ωB97X-D3(BJ) predicts that the pre-reaction complex of the gas-phase protolysis Ga(CH3O)2(CH3) + CH3OH → Ga(CH3O)3 + CH4 (singlet) has a length of the Ga–C bond that is cleaved in the reaction of 1.95 Å, a gallium-carbon bond order from Mayer analysis for the bond that the reaction breaks of 1.09, a length of the H–O bond that is cleaved in the reaction of 0.98 Å, a hydrogen-oxygen bond order from Mayer analysis for the bond that the reaction breaks of 0.91, a Ga–O distance (bond formed in the reaction) of 2.11 Å and a Mayer bond index of the Ga-O bond that the reaction creates of 0.38.